Calculated properties

amorphous In-Zn oxide (In:Zn = 1:1), In atom (bonded to 5 O; to 6 O without the defect; 2.23 Å from the defect) at an O vacancy holding one H (charge +1; as H on metal; the missing O was bonded to 4 In; nearest metals In at 2.1 Å, In at 2.2 Å, In at 2.2 Å, In at 2.4 Å and Zn at 3.5 Å) by LAK on r2SCAN geometries (remark: such values missed their lab check, which had only other elements; a learned potential made the glass) => C_Q(¹¹⁵In) -210 MHz
low-density amorphous InGaZnO₄ (5.24 g/cm³), In atom (bonded to 6 O; 3.42 Å from the defect) at interstitial H (charge -1; as H on metal; nearest metals Ga at 1.6 Å, In at 2.7 Å, Ga at 2.7 Å, Ga at 2.9 Å and Zn at 2.9 Å) by r2SCAN (remark: such values missed their lab check, which had only other elements; a learned potential made the glass; usually not the lowest form at this charge; the sign means little, as η is near 1) => C_Q(¹¹⁵In) 248 MHz, EFG asymmetry parameter η 0.96
amorphous In-Ga-Zn oxide (In:Ga:Zn = 10:1:1), In atom (bonded to 4 O and 2 H; to 5 O without the defect; 1.88 Å from the defect) at an O vacancy holding two H (charge 0; as two H on metals; the missing O was bonded to 4 In; nearest metals In at 2.1 Å, In at 2.2 Å, In at 2.3 Å, In at 2.3 Å and In at 3.4 Å) by r2SCAN (remark: such values missed their lab check, which had only other elements; a learned potential made the glass) => C_Q(¹¹⁵In) -133 MHz, EFG asymmetry parameter η 0.89
amorphous In-Ga-Zn oxide (In:Ga:Zn = 3:2:1), In atom (bonded to 6 O; 3.70 Å from the defect) at an O vacancy (charge +2; the missing O was bonded to 2 In and 1 Ga; nearest metals In at 2.0 Å, In at 2.4 Å, Ga at 2.6 Å, Ga at 3.0 Å and Ga at 3.4 Å) by r2SCAN (remark: such values missed their lab check, which had only other elements; a learned potential made the glass; the sign means little, as η is near 1) => C_Q(¹¹⁵In) -168 MHz, EFG asymmetry parameter η 0.97
amorphous In-Ga-Zn oxide (In:Ga:Zn = 5:1:6), In atom (bonded to 6 O; 2.63 Å from the defect) at interstitial H (charge +1; as a hydroxyl; nearest metals Zn at 2.6 Å, Zn at 2.6 Å, In at 2.6 Å, Zn at 2.8 Å and Zn at 2.8 Å) by HSE06 on r2SCAN geometries (remark: such values missed their lab check, which had only other elements; a learned potential made the glass; includes a lasting rearrangement of the glass) => C_Q(¹¹⁵In) 99 MHz
In₂O₃ (amorphous), In atom (bonded to 6 O; 3.61 Å from the defect) at interstitial H (charge -1; as H on metal; nearest metals In at 1.8 Å, In at 2.2 Å, In at 2.8 Å, In at 3.4 Å and In at 3.5 Å) by r2SCAN (remark: such values missed their lab check, which had only other elements; a learned potential made the glass; usually not the lowest form at this charge; the sign means little, as η is near 1) => C_Q(¹¹⁵In) -180 MHz, EFG asymmetry parameter η 0.90
amorphous oxide of In and Ga in the atomic ratio 1:1, In atom (bonded to 5 O; 3.45 Å from the defect) at interstitial H (charge +1; as a hydroxyl; nearest metals In at 2.7 Å, In at 2.7 Å, In at 2.9 Å, Ga at 2.9 Å and In at 3.0 Å) by r2SCAN (remark: such values missed their lab check, which had only other elements; a learned potential made the glass) => C_Q(¹¹⁵In) 221 MHz, EFG asymmetry parameter η 0.46
amorphous multicomponent oxide with In, Ga and Zn cations in a mole ratio of 2:1:1, In atom (bonded to 6 O; to 5 O without the defect; 3.08 Å from the defect) at an O vacancy (charge +2; the missing O was bonded to 1 In and 2 Ga; nearest metals Ga at 2.3 Å, In at 2.5 Å, Ga at 2.6 Å, In at 3.1 Å and In at 3.6 Å) by r2SCAN (remark: such values missed their lab check, which had only other elements; a learned potential made the glass) => C_Q(¹¹⁵In) 246 MHz, EFG asymmetry parameter η 0.57
amorphous multicomponent oxide with In, Ga and Zn cations in a mole ratio of 3:1:1, In atom (neighbours O at 2.06, 2.17, 2.20 and 2.44 Å; H at 1.75 Å; nearest metal Zn at 3.07 Å; 1.75 Å from the defect) at an O vacancy holding two H (charge 0; as two H on metals; the missing O was bonded to 1 In and 3 Zn; nearest metals Zn at 1.9 Å, Zn at 2.1 Å, In at 2.1 Å, Zn at 2.8 Å and Zn at 3.3 Å) by r2SCAN (remark: such values missed their lab check, which had only other elements; a learned potential made the glass) => C_Q(¹¹⁵In) -349 MHz, EFG asymmetry parameter η 0.30
amorphous oxide of In and Zn in the atomic ratio 2:1, In atom (bonded to 5 O at 2.12 to 2.15 Å), defect-free, quenched sample 2 by HSE06 on r2SCAN geometries (remark: such values missed their lab check, which had only other elements; a learned potential made the glass) => C_Q(¹¹⁵In) -123 MHz
amorphous multicomponent oxide with In, Ga and Zn cations in a mole ratio of 3:1:2, In atom (bonded to 5 O at 2.05 to 2.33 Å), defect-free, quenched sample 5 by LAK on r2SCAN geometries (remark: such values missed their lab check, which had only other elements; a learned potential made the glass) => C_Q(¹¹⁵In) 267 MHz
amorphous oxide of In and Zn in the atomic ratio 1:5, In atom (bonded to 4 O and 1 H; to 5 O without the defect; 2.15 Å from the defect) at an O vacancy holding one H (charge +1; as H on metal; the missing O was bonded to 1 In and 3 Zn; nearest metals Zn at 1.9 Å, Zn at 2.0 Å, In at 2.4 Å, Zn at 2.8 Å and Zn at 3.1 Å) by HSE06 on r2SCAN geometries (remark: such values missed their lab check, which had only other elements; a learned potential made the glass) => C_Q(¹¹⁵In) 239 MHz
amorphous oxide of In and Zn in the atomic ratio 1:2, In atom (bonded to 5 O; 2.71 Å from the defect) at interstitial H (charge +1; as a hydroxyl; nearest metals Zn at 2.5 Å, In at 2.5 Å, In at 2.7 Å, In at 2.7 Å and In at 2.8 Å) by HSE06 on r2SCAN geometries (remark: such values missed their lab check, which had only other elements; a learned potential made the glass) => C_Q(¹¹⁵In) 224 MHz
amorphous multicomponent oxide with In, Ga and Zn cations in a mole ratio of 1:1:2, In atom (bonded to 7 O at 2.12 to 2.52 Å), defect-free, quenched sample 5 by LAK on r2SCAN geometries (remark: such values missed their lab check, which had only other elements; a learned potential made the glass) => C_Q(¹¹⁵In) -114 MHz
amorphous In-Ga-Zn oxide (In:Ga:Zn = 2:2:1), In atom (bonded to 6 O and 1 H; to 6 O without the defect; 2.02 Å from the defect) at interstitial H (charge -1; as H on metal; nearest metals In at 1.8 Å, In at 2.0 Å, Ga at 2.8 Å, In at 3.1 Å and Zn at 3.2 Å) by LAK on r2SCAN geometries (remark: such values missed their lab check, which had only other elements; a learned potential made the glass; usually not the lowest form at this charge) => C_Q(¹¹⁵In) 153 MHz
amorphous multicomponent oxide with In, Ga and Zn cations in a mole ratio of 4:2:3, In atom (bonded to 6 O at 2.16 to 2.25 Å), defect-free, quenched sample 6 by HSE06 on r2SCAN geometries (remark: such values missed their lab check, which had only other elements; a learned potential made the glass) => C_Q(¹¹⁵In) -150 MHz
amorphous multicomponent oxide with In, Ga and Zn cations in a mole ratio of 4:1:1, In atom (bonded to 6 O at 2.15 to 2.25 Å), defect-free, quenched sample 4 by HSE06 on r2SCAN geometries (remark: such values missed their lab check, which had only other elements; a learned potential made the glass) => C_Q(¹¹⁵In) -152 MHz
amorphous oxide of In and Zn in the atomic ratio 5:1, In atom (bonded to 5 O; 2.72 Å from the defect) at interstitial H (charge -1; as a hydroxyl; nearest metals In at 2.4 Å, In at 2.7 Å, In at 2.7 Å, In at 2.7 Å and In at 2.8 Å) by r2SCAN (remark: such values missed their lab check, which had only other elements; a learned potential made the glass; it may ionize in a larger cell; metals trap two of the electrons, and in HSE06 such forms are almost never as stable as charge +1) => C_Q(¹¹⁵In) 167 MHz, EFG asymmetry parameter η 0.80
amorphous oxide of In and Ga in the atomic ratio 2:1, In atom (bonded to 6 O at 2.05 to 2.59 Å), defect-free, quenched sample 2 by r2SCAN (remark: such values missed their lab check, which had only other elements; a learned potential made the glass) => C_Q(¹¹⁵In) -193 MHz, EFG asymmetry parameter η 0.81
amorphous multicomponent oxide with In, Ga and Zn cations in a mole ratio of 2:1:3, In atom (neighbours O at 2.05, 2.10, 2.17, 2.18 and 2.20 Å; nearest metal Zn at 3.00 Å; 3.73 Å from the defect) at interstitial H (charge +1; as a hydroxyl; nearest metals Zn at 2.3 Å, Zn at 2.3 Å, Zn at 2.7 Å, Zn at 2.7 Å and Ga at 2.8 Å) by LAK on r2SCAN geometries (remark: such values missed their lab check, which had only other elements; a learned potential made the glass) => C_Q(¹¹⁵In) 33 MHz, EFG asymmetry parameter η 0.79
amorphous oxide of In and Ga in the atomic ratio 3:1, In atom (bonded to 6 O at 2.07 to 2.60 Å), defect-free, quenched sample 3 by HSE06 on r2SCAN geometries (remark: such values missed their lab check, which had only other elements; a learned potential made the glass) => C_Q(¹¹⁵In) 244 MHz
amorphous multicomponent oxide with In, Ga and Zn cations in a mole ratio of 1:2:1, In atom (bonded to 5 O at 2.08 to 2.27 Å), defect-free, quenched sample 1 by HSE06 on r2SCAN geometries (remark: such values missed their lab check, which had only other elements; a learned potential made the glass) => C_Q(¹¹⁵In) -172 MHz
amorphous multicomponent oxide with In, Ga and Zn cations in a mole ratio of 1:3:2, In atom (bonded to 5 O at 2.06 to 2.32 Å), defect-free, quenched sample 1 by r2SCAN with semicore states (remark: such values missed their lab check, which had only other elements; a learned potential made the glass) => C_Q(¹¹⁵In) 453 MHz
amorphous multicomponent oxide with In, Ga and Zn cations in a mole ratio of 2:3:1, In atom (bonded to 5 O; to 6 O without the defect; 2.30 Å from the defect) at an O vacancy (charge +2; the missing O was bonded to 1 In and 2 Ga; nearest metals Ga at 2.2 Å, In at 2.3 Å, Ga at 2.4 Å, Ga at 3.4 Å and Zn at 3.5 Å) by HSE06 on r2SCAN geometries (remark: such values missed their lab check, which had only other elements; a learned potential made the glass) => C_Q(¹¹⁵In) 310 MHz
amorphous oxide of In and Zn in the atomic ratio 1:3, In atom (bonded to 6 O; to 4 O without the defect; 3.99 Å from the defect) at interstitial H (charge -1; as H on metal; nearest metals Zn at 1.7 Å, Zn at 1.7 Å, Zn at 2.6 Å, Zn at 2.6 Å and Zn at 2.7 Å) by LAK on r2SCAN geometries (remark: such values missed their lab check, which had only other elements; a learned potential made the glass; usually not the lowest form at this charge; the sign means little, as η is near 1) => C_Q(¹¹⁵In) -182 MHz
amorphous multicomponent oxide with In, Ga and Zn cations in a mole ratio of 5:1:3, In atom (bonded to 5 O; to 6 O without the defect; 2.47 Å from the defect) at an O vacancy (charge +2; the missing O was bonded to 2 In and 1 Zn; nearest metals Zn at 2.0 Å, In at 2.4 Å, In at 2.5 Å, In at 3.4 Å and In at 3.5 Å) by LAK on r2SCAN geometries (remark: such values missed their lab check, which had only other elements; a learned potential made the glass) => C_Q(¹¹⁵In) 298 MHz
amorphous In-Ga-Zn oxide (In:Ga:Zn = 2:1:2), In atom (bonded to 6 O at 2.08 to 2.40 Å), defect-free, quenched sample 2 by HSE06 on r2SCAN geometries (remark: such values missed their lab check, which had only other elements; a learned potential made the glass) => C_Q(¹¹⁵In) 267 MHz